DFT results

We ran r²SCAN+rVV10 on the reaction Al(CH3)3(g) → Al(CH3)2* + CH3* (dissociative adsorption; Al(CH3)2 goes to the As atom and CH3 to the In atom) at a threefold atom at the trench's edge and the dimer atom that it bears (bare In and bare As) on clean β2(2×4)-reconstructed InAs(001) (2.96 nm² supercell) and found that its Al-As distance at the transition state (a bond that the reaction forms) is 2.43 Å, its C-In distance at the transition state (a bond that the reaction forms) is 2.23 Å, its Al-C distance at the transition state (a bond that the reaction breaks) is 2.78 Å and its lower bound on the transition state's imaginary frequency is 62 cm-1.